| compound | symmetry | case | experiment | functional | remark | result |
|---|---|---|---|---|---|---|
| TiTa₈W₂ | C2/m, monoclinic | - | - | DFT (PBEsol) | - | E_f -0.02 eV/atom |
| epsilon-Ag3Sn | Pmmn | - | density 9.93 g/cm³ (Cu3Ti type (oP8)) | r2SCAN meta-GGA | - | theoretical density 9.76 g/cc; formation energy ΔEcp relative to the most competing phases 19 meV per atom; cohesive energy 2.95 eV/atom; N(EF) 0.26 per eV per atom |
| Si₂BAs | I-42d, tetragonal | Asᵢ | - | r²SCAN, against HSE06's band edges | - | donor depth below Ec 0.04 eV; deepest defect transition level, from the nearer of the VBM and CBM 0.04 eV |
| Cs2HgSiTe4 | I-42m | - | - | r²SCAN+rVV10 | - | bulk modulus K 20 GPa |
| BaSm₅Al₃Si₉ON₂₀ | P1, triclinic | Cuᵢ | - | the study of a defect in HSE06 (in r²SCAN's lattice) | 4f levels left out | donor ionisation energy EC − ED calculated with HSE06 1.30 eV; EA − E_VBM of the defect (HSE06) 2.80 eV; HSE06 trap depth of the deepest defect level, relative to the nearest band edge 1.30 eV |
| CsMnAs(001) surface | P4/nmm, tetragonal | - | - | r²SCAN+rVV10 | - | surface energy 0.15 J/m^2 |
| Mo2Te3Se | P3m1 | (11-20) surface | - | r²SCAN+rVV10 | - | surface energy 1.24 J/m^2 |
| Lu₄GaS₃ | I4/mmm, tetragonal | - | - | r²SCAN+rVV10 | - | elongation of the equilibrium crystal habit 1.06; flatness of the equilibrium crystal habit 1; weighted surface energy of the Wulff shape 1.02 J/m^2; energy of formation of a 5 nm nanocrystal -1.628 eV/atom; degree of sphericity of the equilibrium crystal habit 0.82; {001} Wulff area fraction 27.7 % |
| molybdenum sulfoselenide | P-3m1, trigonal | vanadium atom occupying a Mo lattice site | - | r²SCAN+rVV10, against HSE06's band edges | - | defect acceptor level above the valence band edge 0.10 eV; deepest defect transition level, from the nearer of the VBM and CBM 0.10 eV |
| Rh₃Pt(110) surface | I4/mmm, tetragonal | - | - | r2SCAN meta-GGA | - | work function Φ 4.85 eV |
| V₈GaC₄ | C2/m, monoclinic | dilute solid solution of manganese | - | r2SCAN meta-GGA | - | solution energy of Mn 0.08 eV; ΔH_sol(Mn) at saturation 0.23 eV; Mn-induced volume change per dopant atom 0.3 Å³ |
| AlTa2O6 | Cmmm | no spin | - | r2SCAN meta-GGA | - | average volume per atom 10.7 Å³ per atom |
| BaSr₃Hf₄O₁₂ | Pm, monoclinic | - | - | HSE06 hybrid DFT | - | theoretical density 7.80 g/cc; formation energy ΔEcp relative to the most competing phases 9 meV per atom |
| MoTeSe | P-3m1, trigonal | - | - | r²SCAN+rVV10 | - | bulk modulus K 44 GPa |
| BaCuSiTe3 | Pc | start: r²SCAN | BaCuSiTe3 (monoclinic): band gap 1.65 eV | GW (G0W0 from r²SCAN) | - | theoretical band-gap energy 2.30 eV |
| Sr8Ga16S31 | P1 | - | - | r2SCAN meta-GGA | - | bulk modulus K 42 GPa |